{"compound": "Ga5Al3TeSe7", "space_group": "P3m1", "system": "under biaxial strain of -2.25% in the (0001) plane, other dimensions fixed", "method": "HSE06+D3(BJ)", "theoretical bandgap energy [eV]": 0.6}